DFT results

| Crystal | Symmetry | Case | Functional | Result |
|---|---|---|---|---|
| Nb$_{6}$WPd | #139 | - | DFT-HSE06 | DOS near E$_{F}$ (about ±0.4 eV) 0.636 states/eV per atom |
| Pt4S4Se3Te | P3m1 | neutral S vacancy (site 4 of 4), 36-atom cell | optB88-vdW | DOS near E$_{F}$ (about ±0.4 eV) 0.237 states/eV per atom |
| CaPt$_{2}$B$_{2}$C | #139 | neutral point defect $\mathrm{V_{C}}$, 30-atom cell | SOGGA | DOS near E$_{F}$ (about ±0.4 eV) 0.195 states/eV per atom |
| Sr9In3O2 | P-3m1 | neutral In vacancy (site 1 of 2), 28-atom cell | HSE12 | DOS near E$_{F}$ (about ±0.4 eV) 0.580 states/eV per atom |
| HfPd$_{2}$Cu | #59 | point defect $\mathrm{Nb_{Hf}}$, 1 in 8 | r2SCAN+SOC | DOS near E$_{F}$ (about ±0.4 eV) 0.402 states/eV per atom |
| CaCu$_{6}$O$_{8}$ | #225 | point defect $\mathrm{N_{O}}$, 1 in 32 | PBEsol+U | DOS near E$_{F}$ (about ±0.4 eV) 0.440 states/eV per atom |
| TiCr$_{2}$ | #227 | point defect $\mathrm{Mo_{Ti}}$, 1 in 8 | DFT-PBEsol | DOS near E$_{F}$ (about ±0.4 eV) 0.678 states/eV per atom |
| SnSeTe | #62 | - | MS2 | DOS near E$_{F}$ (about ±0.4 eV) 0.202 states/eV per atom |
| Sc$_{4}$CSe$_{3}$ | #65 | - | DFT-HSE06 | DOS near E$_{F}$ (about ±0.4 eV) 0.267 states/eV per atom; G$_{Hill}$ 68.27 GPa; E$_{Hill}$ 166.7 GPa; isotropic Poisson ratio (VRH) 0.221; v$_{L}$ (polycrystal) 6.261 km/s; speed of sound (shear waves, polycrystal) 3.749 km/s |
| Sr$_{4}$Al$_{3}$Ga$_{3}$ | #38 | - | DFT-HSE06 | DOS near E$_{F}$ (about ±0.4 eV) 0.474 states/eV per atom |
| Hf4PtSe6Te4 | P3m1 | - | DFT (LDA) | DOS near E$_{F}$ (about ±0.4 eV) 0.244 states/eV per atom |
| Nb$_{9}$Mo$_{7}$ | #221 | point defect $\mathrm{Ta_{Nb}}$ (next to 8 Nb), 1 in 18 | r2SCAN+SOC | DOS near E$_{F}$ (about ±0.4 eV) 0.751 states/eV per atom |
| YPt$_{4}$Ga$_{2}$Al | #166 | point defect $\mathrm{Si_{Al}}$, 1 in 4 | rMS-RPBEl | DOS near E$_{F}$ (about ±0.4 eV) 0.279 states/eV per atom |
| W$_{2}$ReMoSn$_{2}$ | #63 | - | DFT (LDA) | DOS near E$_{F}$ (about ±0.4 eV) 0.450 states/eV per atom |
| CuMn4GaSe8 | I-4m2 | neutral Se vacancy (next to 1 Ga and 3 Mn), 28-atom cell | v2-sregTM | DOS near E$_{F}$ (about ±0.4 eV) 0.393 states/eV per atom; spin polarization near the Fermi level 84.42 %; total spin moment m$_{s}$ of the cell 31.93 μ_B; largest on-site spin moment 3.943 μ_B |
| MgSn2HgTe4 | P2/m | neutral Li interstitial, 32-atom cell | SCAN | DOS near E$_{F}$ (about ±0.4 eV) 0.292 states/eV per atom |